Au9AgIn2 [P4/mmm], neutral silver on the gold site (site 3 of 4), supercell of 24 atoms by r2SCAN+SOC => DOS near E_F (about ±0.4 eV) 0.305 states/eV per atom
μ-phase Ta7Ni6 by DFT-PBEsol => DOS near E_F (about ±0.4 eV) 0.931 states/eV per atom, Hill shear modulus 106.7 GPa, isotropic Young's modulus in the Voigt–Reuss–Hill (VRH) scheme 278.1 GPa, c11 399.1 GPa, c12 156.9 GPa, c13 148.2 GPa
V3Ag2SbS6 [P-62m], neutral antimony on the silver site, supercell of 36 atoms by HSEsol => DOS near E_F (about ±0.4 eV) 0.310 states/eV per atom
ZrTiTe4 [P2/m], substitutional vanadium on the zirconium site, 1-in-4 replacement by DFT (LDA) => DOS near E_F (about ±0.4 eV) 0.499 states/eV per atom, spin polarisation near the Fermi level 19.66 %, total spin moment m_s of the cell 1.847 Bohr magnetons, largest single-site spin moment (m_max) 1.616 Bohr magnetons
MnZnFe4O8 [F-43m], substitutional platinum on the iron site, 1-in-8 replacement by r2SCAN+rVV10 (remark: doubtful: the average over energy may be far from the value at the Fermi level itself, and can even change the other way) => DOS near E_F (about ±0.4 eV) 0.268 states/eV per atom, spin polarisation near the Fermi level -75.41 %
Ti2Cu3 [I4/mmm] by DFT (LDA) => DOS near E_F (about ±0.4 eV) 0.959 states/eV per atom, largest single-site spin moment (m_max) 0.000 Bohr magnetons
SnGe3 [R-3m], substitutional aluminum on the germanium site (site 3 of 3), 16.7% Al substitution by HSE03 => DOS near E_F (about ±0.4 eV) 0.184 states/eV per atom
TaNb4Si3 [C2/c], substitutional gallium on the silicon site (next to 8 Nb and 2 Si), 1-in-12 replacement by DFT-PBEsol => DOS near E_F (about ±0.4 eV) 0.558 states/eV per atom
SrCo3Ge2 [P6/mmm], Ir substituting for Co, 1 in 18 by DFT-r2SCAN => DOS near E_F (about ±0.4 eV) 0.725 states/eV per atom
La2NiCuGe4 [C2], substitutional gallium on the germanium site (site 2 of 4), 1-in-16 replacement by DFT-HSE06 => DOS near E_F (about ±0.4 eV) 0.273 states/eV per atom
HfTaMn2 [P4/mmm], substitutional zirconium on the hafnium site, 1-in-8 replacement by DFT-PBEsol => DOS near E_F (about ±0.4 eV) 0.856 states/eV per atom, spin polarisation near the Fermi level -11.36 %, total spin moment m_s of the cell 2.093 Bohr magnetons, largest single-site spin moment (m_max) 0.191 Bohr magnetons
MgRh2 [Fd-3m] by optB88-vdW => DOS near E_F (about ±0.4 eV) 1.086 states/eV per atom
Ba4Mg3Zn [P4/mmm], neutral zinc on the magnesium site (next to 8 Ba and 6 Mg), supercell of 32 atoms by DFT-PBEsol => DOS near E_F (about ±0.4 eV) 0.923 states/eV per atom
LiBa3Ta2O9 [P-3m1], substitutional ruthenium on the tantalum site, 1-in-6 replacement by BEEF-vdW => DOS near E_F (about ±0.4 eV) 0.425 states/eV per atom
Pd3CuO6 [R3], neutral copper monovacancy, supercell of 40 atoms by DFT-PBEsol => DOS near E_F (about ±0.4 eV) 0.494 states/eV per atom
TiIrGe [Pnma] by r2SCAN+rVV10 => DOS near E_F (about ±0.4 eV) 0.640 states/eV per atom